compound & space group & system & method & remark & result \\
\hline
cubic STO & Pm$\bar{3}$m, No. 221 & Ti-site In (In$_{Ti}$), 1-in-8 replacement & r2SCAN & doubtful & net spin moment of the cell 0.004 μB; largest spin moment on one atom 0.000 μB \\
GeSiO4 & Cmmm & Bi substituting for Ge, 1 in 4 & PBEsol & doubtful & net spin moment of the cell 0.373 μB; largest spin moment on one atom 0.095 μB \\
GaAlB4N6 & P3m1 & Si substituting for B (site 3 of 4), 6.25% Si & PBE & - & net spin moment of the cell 1 μB; largest spin moment on one atom 0.066 μB \\
hexagonal MoSSe & P$\bar{6}$m2, No. 187 & Se-site Cl (Cl$_{Se}$), 1-in-8 replacement & r2SCAN+D3(BJ) & doubtful & net spin moment of the cell 0.127 μB; largest spin moment on one atom 0.038 μB \\
WMoO6 & P4cc & V substituting for W, 1 in 4 & RPBE & doubtful: the moment doesn't fit the electron count, so bands are partly filled on this k-mesh & net spin moment of the cell 0.636 μB; largest spin moment on one atom 0.107 μB \\
Al3InN4 & P-43m & Cd substituting for In, 1 in 4 & revTPSS & - & net spin moment of the cell 1 μB; largest spin moment on one atom 0.117 μB \\
rhombohedral ordered Mg$_{0.5}$Cd$_{0.5}$Sn$_{0.5}$Si$_{0.5}$O$_{3}$ & R3, No. 146 & neutral Cd on the Sn site (Cd$_{Sn}$), 70-site supercell & r2SCAN & - & net spin moment of the cell 2 μB; largest spin moment on one atom 0.246 μB \\
trigonal ordered W$_{0.5}$Mo$_{0.5}$S$_{1.25}$Se$_{0.75}$ & P3m1, No. 156 & neutral W vacancy (V$_{W}$) (next to 6 S), 48-site supercell & r2SCAN+rVV10 & doubtful: the moment doesn't fit the electron count, so bands are partly filled on this k-mesh & net spin moment of the cell 1.329 μB; largest spin moment on one atom 0.100 μB \\
Mg3Zn2O5 & R-3m & neutral Mg vacancy (site 1 of 2), 40-atom cell & PBE+D3(BJ) & doubtful & net spin moment of the cell 0.001 μB \\
BaSrF4 & R-3m & Y substituting for Ba, 1 in 4 & WC & doubtful & net spin moment of the cell 0.108 μB; largest spin moment on one atom 0.002 μB \\
hexagonal Co$_{2}$CuAg & P$\bar{6}$m2, No. 187 & Co-site Au (Au$_{Co}$) (next to 6 Co and 6 Cu), 25% Au-doped & PBE & doubtful & net spin moment of the cell 4.946 μB \\
tetragonal CdFe$_{2}$O$_{4}$ (cadmium ferrite) & I4$_{1}$/amd, No. 141 & Fe-site Al (Al$_{Fe}$), 1-in-8 replacement & LDA & doubtful: the moment doesn't fit the electron count, so bands are partly filled on this k-mesh & net spin moment of the cell 4.858 μB; largest spin moment on one atom 3.657 μB \\
rhombohedral NiO (nickel(II) oxide) & R$\bar{3}$m, No. 166 & neutral F interstitial (F$_{i}$), 28-site supercell & r2SCAN & - & net spin moment of the cell 1 μB; largest spin moment on one atom 1.570 μB \\
cubic perovskite barium zirconate & - & O-site N (N$_{O}$), 16.7% N-doped & PBEsol & - & net spin moment of the cell 1 μB \\
iron pyrite (FeS$_{2}$) & - & Fe-site Mn (Mn$_{Fe}$), 1-in-8 replacement & PBE & - & net spin moment of the cell 0.999 μB; largest spin moment on one atom 1.136 μB \\
rhombohedral Al4C3 & R-3m & neutral Al vacancy (site 1 of 2), 28-atom cell & PBEsol & doubtful: the moment doesn't fit the electron count, so bands are partly filled on this k-mesh & net spin moment of the cell 0.717 μB; largest spin moment on one atom 0.098 μB \\